DFT results

compound, symmetry, method, result
Sr2Ag12Al5, R-3m, DFT-r2SCAN, average Bader volume per Sr atom 19.4 Å^3; average Bader volume per Ag atom 21.6 Å^3; average Bader volume per Al atom 13.4 Å^3
YPd5P, P4/mmm, DFT-r2SCAN, average Bader volume per Y atom 13.0 Å^3; average Bader volume per Pd atom 17.5 Å^3; average Bader volume per P atom 13.0 Å^3
Li6Nb2O7, P-1, DFT-r2SCAN, average Bader volume per Li atom 3.1 Å^3; average Bader volume per Nb atom 10.1 Å^3; average Bader volume per O atom 15.4 Å^3
Y4Cu6MnS10, P-1, DFT-r2SCAN, average Bader volume per Y atom 14.5 Å^3; average Bader volume per Cu atom 12.3 Å^3; average Bader volume per Mn atom 11.3 Å^3; average Bader volume per S atom 23.2 Å^3
W3MnB3, Cmcm, DFT-r2SCAN, average Bader volume per W atom 13.0 Å^3; average Bader volume per Mn atom 9.3 Å^3; average Bader volume per B atom 8.3 Å^3
La7Ta3W4O30, P-1, DFT-r2SCAN, average Bader volume per La atom 17.5 Å^3; average Bader volume per Ta atom 9.3 Å^3; average Bader volume per W atom 9.0 Å^3; average Bader volume per O atom 13.2 Å^3
Cu2Ga, Pnma, DFT-r2SCAN, average Bader volume per Cu atom 12.1 Å^3; average Bader volume per Ga atom 13.2 Å^3
Sc4CoIn, Immm, DFT-r2SCAN, average Bader volume per Sc atom 14.6 Å^3; average Bader volume per Co atom 25.0 Å^3; average Bader volume per In atom 44.4 Å^3
Ga4BiAs3, Amm2, r²SCAN+rVV10, average Bader volume per Ga atom 18.0 Å^3; average Bader volume per Bi atom 35.5 Å^3; average Bader volume per As atom 29.8 Å^3
MnNi2Pt6, C2/m, DFT-r2SCAN, average Bader volume per Mn atom 9.6 Å^3; average Bader volume per Ni atom 10.3 Å^3; average Bader volume per Pt atom 16.4 Å^3
Gd2AgHg, Fm-3m, DFT-r2SCAN, average Bader volume per Gd atom 19.9 Å^3; average Bader volume per Ag atom 28.9 Å^3; average Bader volume per Hg atom 32.6 Å^3
Sr2NiAuP2, P-6m2, DFT-r2SCAN, average Bader volume per Sr atom 18.4 Å^3; average Bader volume per Ni atom 18.2 Å^3; average Bader volume per Au atom 25.4 Å^3; average Bader volume per P atom 24.7 Å^3
Y3Au2Zn2Si4, Immm, DFT-r2SCAN, average Bader volume per Y atom 16.1 Å^3; average Bader volume per Au atom 21.2 Å^3; average Bader volume per Zn atom 19.3 Å^3; average Bader volume per Si atom 19.9 Å^3
SrGdCuTe2Se, Cmcm, r²SCAN+rVV10, average Bader volume per Sr atom 19.9 Å^3; average Bader volume per Gd atom 17.6 Å^3; average Bader volume per Cu atom 15.7 Å^3; average Bader volume per Te atom 40.4 Å^3; average Bader volume per Se atom 30.9 Å^3
chalcopyrite AgGaS2, -, DFT-r2SCAN, average Bader volume per Ag atom 21.8 Å^3; average Bader volume per Ga atom 12.5 Å^3; average Bader volume per S atom 25.9 Å^3
YNbB4, P6/mmm, DFT-r2SCAN, average Bader volume per Y atom 13.3 Å^3; average Bader volume per Nb atom 11.6 Å^3; average Bader volume per B atom 9.4 Å^3
Fr2LiAlBi2, Ibam, r²SCAN+rVV10, average Bader volume per Fr atom 46.2 Å^3; average Bader volume per Li atom 4.6 Å^3; average Bader volume per Al atom 13.9 Å^3; average Bader volume per Bi atom 56.1 Å^3
PbBiO2At, I4mm, DFT-r2SCAN, average Bader volume per Pb atom 24.0 Å^3; average Bader volume per Bi atom 20.9 Å^3; average Bader volume per O atom 13.9 Å^3; average Bader volume per At atom 44.5 Å^3
HgAt2O6, P21, DFT-r2SCAN, average Bader volume per Hg atom 18.4 Å^3; average Bader volume per At atom 16.1 Å^3; average Bader volume per O atom 14.5 Å^3
C12H12O7, P-1, r²SCAN+rVV10, average Bader volume per C atom 8.0 Å^3; average Bader volume per H atom 5.0 Å^3; average Bader volume per O atom 15.6 Å^3
MgIrO4, P21/c, DFT-r2SCAN, average Bader volume per Mg atom 4.6 Å^3; average Bader volume per Ir atom 10.6 Å^3; average Bader volume per O atom 12.4 Å^3
C16H12O11U, P-1, r²SCAN+rVV10, average Bader volume per U atom 14.7 Å^3; average Bader volume per H atom 4.6 Å^3; average Bader volume per C atom 8.9 Å^3; average Bader volume per O atom 17.2 Å^3
V2Ru2Ge, R-3m, DFT-r2SCAN, average Bader volume per V atom 10.0 Å^3; average Bader volume per Ru atom 16.4 Å^3; average Bader volume per Ge atom 13.4 Å^3
La2AgSn2, C2/m, DFT-r2SCAN, average Bader volume per La atom 26.2 Å^3; average Bader volume per Ag atom 24.6 Å^3; average Bader volume per Sn atom 33.3 Å^3